DFT results

LDA predicts that rhombohedral GeHfO₃ (R3m) has a lowest optical phonon at the zone centre (negative if imaginary) of 164.8 cm⁻¹.

PBEsol gives monoclinic Ru₃Si₄ (C2/m) a formation energy of -0.41 eV/atom.

r2SCAN gives cubic TiPdNiGa (F4̄3m) a lattice constant a of 6.043 Å, a density of 8.507 g/cm³ and a mean distance to the nearest neighbour of 2.617 Å.

HSE06 predicts that LiNbO3-type zinc metagermanate has a calculated smallest direct gap of 3.632 eV.

PBEsol gives tetragonal CoNi₅ (P4/mmm) a bulk modulus of 234 GPa.

r2SCAN gives tetragonal CrMoO₆ (P4/mmm) a lattice constant a of 3.715 Å, a lattice constant c of 7.370 Å, a density of 3.981 g/cm³, a mean distance to the nearest neighbour of 1.833 Å, a shortest distance from Mo to its first shell of neighbours of 1.858 Å and a longest distance from Mo to its first shell of neighbours of 1.893 Å.

PBEsol predicts that orthorhombic UIrGe₂ (Immm) has a lattice constant a of 4.283 Å, a lattice constant b of 8.668 Å, a lattice constant c of 15.83 Å, a density of 13.01 g/cm³ and a mean distance to the nearest neighbour of 2.581 Å.

PET-MAD-S 1.6 (machine-learned potential) gives hexagonal Ti₄ZrC₂Se (P6̄m2) a lowest optical phonon at the zone centre (negative if imaginary) of 38.18 cm⁻¹.

mBEEF gives MAX-phase Zr₂InN a density of states within about 0.2 eV of the Fermi level of 0.404 states/eV per atom.

PBEsol predicts that orthorhombic Zr₂TiNi₂Si₃ (Cmc2₁) has a volume of 14.6 Å³/atom.

PET-MAD-S 1.6 (machine-learned potential) predicts that rhombohedral Ag₃Pd₃Sn₂ (R3m) has a volume of 17.3 Å³/atom.

OFR2 gives tetragonal Mg₄Sc₅Ni (P4/mmm) (ε_[001] = -1%, uniaxial) a density of states within about 0.2 eV of the Fermi level of 0.938 states/eV per atom.

r2SCAN gives CuMoO4-III (P-1) (+2% biaxial strain in the (001) plane) a magnetic moment of 0.17 μB/atom.

HSE06 predicts that Cd2Pb3S3Se2 (Imm2) (on the lattice of Cd2Hg3S3Se2) has a calculated smallest direct gap of 0.986 eV.

MACE-MPA-0 (machine-learned potential) gives Mn3AuN (P-4m2) (+3% biaxial strain in the (110) plane) a volume of 13.1 Å³/atom.

rev-vdW-DF2 predicts that Ga2TeSe (P63mc) has a formation energy of -0.42 eV/atom.

LDA predicts that monoclinic TiWPt₂Si₂ (P2₁/m) has a density of states within about 0.4 eV of the Fermi level of 0.610 states/eV per atom.

r2SCAN predicts that tetragonal SrCaSn₂O₆ (P4/mmm) has a formation energy of -2.42 eV/atom.

r2SCAN+SOC gives hexagonal Pt₂SnSi₂ (P6₃/mmc) a density of states within about 0.2 eV of the Fermi level of 0.261 states/eV per atom.

PET-OMAD-S (machine-learned potential) gives tetragonal Ba₂Ag₄InGe₃ (P4̄m2) a volume of 23.0 Å³/atom.

rVV10 predicts that C22H14N2 (P21/c) (at 4 GPa) has an electron effective mass of 1.16 m_e.

r2SCAN predicts that monoclinic V₃Si₅Ge (C2) has a volume of 12.8 Å³/atom.

PBEsol gives tetragonal MoZrCN (P4mm) a calculated band gap of 0.00 eV.

r2SCAN0 predicts that trigonal Cd₃Hg₅S₄Se₄ (P3m1) has a calculated band gap of 1.03 eV.